Simulation summary

We ran PBEsol on TiO2 in the rutile structure with Y on 2 of the Ti sites and 1 O site left vacant in 8 formula units (lowest arrangement found, (110) film clamped to the lattice of SnO2, space group Imm2, the ideal rutile cell's axes a ≤ b, single domain at 0 K and fixed strain) (remark: the same calculation in r2SCAN+rVV10 missed its lab check; for one orientation of the dopants; undoped rutile TiO2 comes out much too soft) and found that its mean static permittivity is 52.5, its static permittivity normal to the film is 14.3, its static permittivity along a is 39.8, its static permittivity along b is 39.8 and its static permittivity along c is 78.0.